GGA-PBE run on nickel subsulfide in #155 finished: density of states within about 0.2 eV of the Fermi level = 0.388 states/eV per atom
GGA-PBE run on HfZrN2 in P-6m2 (remark: doubtful: it includes the strain energy of another functional's geometry) finished: energy of formation = -1.71 eV/atom
GGA-PBEsol run on TiNbC2 in #166, neutral Ti_Nb, 28-atom simulation cell, with respect to the elemental phases finished: defect formation energy = -0.57 eV
GGA-PBEsol run on Pb2SSe in R-3m, neutral S vacancy, 28-atom cell, from the pure elements finished: defect formation energy = 2.11 eV
GGA-PBE run on ordered Sc0.8Al0.2N in #12 (remark: doubtful: the gap is so narrow that the bands may be inverted) finished: mean electron mass = 0.26 m_e
HSE06@PBE run on BiSbSeTe2 in #160, 2D sheet, layer count 3 (remark: doubtful) finished: ionization energy = 5.02 eV
MACE-MPA-0 (machine-learned potential) run on sodium chromium disulfide in #164 finished: energy of formation = -0.93 eV/atom
GGA-PBE run on Hf3Nb5C8 in Amm2 (remark: doubtful) finished: density of states within about 0.4 eV of the Fermi level = 0.320 states/eV per atom